DFT results

* monoclinic HfO2, C–Ti complex (C_O–Ti_Hf): r2SCAN (remark: some electrons of C_O–Ti_Hf(-3) may be the host's own) charge-state transition level (2-/3-) referenced to the VBM 4.49 eV
* CsK2Sb (space group Fm-3m), Sm on K's site, in the growth that favours it most: r2SCAN+rVV10 with HSE06 band edges (remark: further charges may be stable) E_form (EF at midgap) 0.77 eV
* Hg2GeO4 (space group Fddd, orthorhombic), O-site vacancy (V_O): r2SCAN+rVV10 with HSE06 band edges (remark: further charges may be stable) zero-phonon transition energy for hole capture by the q = 0 defect 1.21 eV, dFC (hole capture, initial charge state 0) 0.77 eV, mean phonon energy ħω for hole capture at q = 0 17 meV, classical activation barrier to radiationless hole capture at a centre of charge 0 0.06 eV
* (0 1 0) BaAl4Se7 surface (space group Pc, monoclinic), outermost layer Se (out of 3 Se), subsurface Se, from the bulk band edges: r2SCAN+rVV10 ionisation energy 6.38 eV
* GaAs, interstitial Sb (Sb_i) diffusion, +1 charge state: r2SCAN migration barrier for 3D percolation 0.89 eV
* La3YO6 (space group R-3, rhombohedral), H interstitial (H_i), in the growth that favours it most: r2SCAN with HSE06 band edges E_form (EF at midgap) 0.81 eV
* Sr2Zr3O8 (space group C2/m, monoclinic), O-site vacancy (V_O), site 4i at 0.4 0 0.55: r2SCAN with HSE06 band edges (remark: further charges may be stable) free-to-bound emission linewidth at room temperature (hole capture in charge state +1) 0.65 eV
* InGaZnO4 (space group P2/m), Ga on Zn's site next to a vacancy of Zn, an ordered alloy: HSE06 (remark: the host may rearrange around Ga_Zn–v_Zn(+2); a lower state of Ga_Zn–v_Zn(+2) may be missing) μ_spin(q = +2) 1 μB
* NiScAlO4 (space group Imma, orthorhombic), neutral Ni-site vacancy (V_Ni), Ni-rich: r2SCAN+U net magnetic moment change Δμ 1.9 μB
* (2 1 0) NaCl-type MgSe surface, outermost layer half a layer of MgSe, subsurface MgSe: r2SCAN surface formation energy 0.64 J/m²
* Rb3PdH5 (space group P4/mbm), Rb on Pd's site, in equilibrium with the phases into which the crystal would decompose: r2SCAN with HSE06 band edges defect formation energy of the +3 charge state for EF at the valence band edge -3.04 eV, defect formation energy of the +2 charge state for EF at the valence band edge -1.36 eV, defect formation energy of the +1 charge state for EF at the valence band edge -0.33 eV, defect formation energy of the -1 charge state for EF at the valence band edge 5.11 eV
* O1-NiO2 (space group P-3m1, trigonal), native Ni interstitial (Ni_i): HSE06 (remark: further charges may be stable) charge-state transition level (2+/+) referenced to the VBM 2.06 eV, charge-state transition level (2+/+) under the CBM 0.42 eV
* Ge, As–Ga complex (As_Ge–Ga_Ge): HSE06 μ_spin(q = 0) 0 μB
* ZnTe0.756Se0.244 (space group F-43m, cubic), randomly mixed alloy: HSE06 calculated energy gap 2.16 eV
* (1 1 0) ZrFe4Si2 surface (space group Pnnm, orthorhombic), outermost layer Fe, subsurface Fe and FeSi: r2SCAN workfunction 4.00 eV
* Cu2ZnSnSeS3 (space group P1, triclinic), Sb replacing Sn (Sb_Sn): r2SCAN with HSE06 band edges zero-phonon transition energy for hole capture by the q = 0 defect 0.61 eV, dFC (hole capture, initial charge state 0) 0.18 eV, mean phonon energy ħω for hole capture at q = 0 25 meV, lower limit of the Huang-Rhys parameter for hole capture at q = 0 7.3, classical activation barrier to radiationless hole capture at a centre of charge 0 0.25 eV, free-to-bound emission peak (radiative hole capture, initial q = 0) 0.43 eV